DFT results

- amorphous InGaZnO4 of low density (4.75 g/cm³), O atom (neighbours Zn at 1.83 Å (which has 3 O), Ga at 1.88 Å (4 O), In at 2.08 Å (4 O); 3.21 Å from the defect) at an O vacancy (charge +2; the missing O was bonded to 2 In and 1 Zn; nearest metals Zn at 2.4 Å, Zn at 2.8 Å, In at 2.9 Å, Ga at 3.9 Å and Zn at 4.0 Å), 1 eV broadening, energy scale calibrated to ZnO's measured peak: r²SCAN with half a core hole (remark: not checked against measurements; a learned potential made the glass; includes a lasting rearrangement of the glass) oxygen K-edge photoabsorption cross section at peak 1 of 4 0.78 Mb, σ_peak (O K-edge, 2nd of 4 peaks) 1.05 Mb, O K-edge XANES intensity at the top of peak 3 of 4 (as a cross section) 0.62 Mb, σ_peak (O K-edge, peak 4 of 4) 0.54 Mb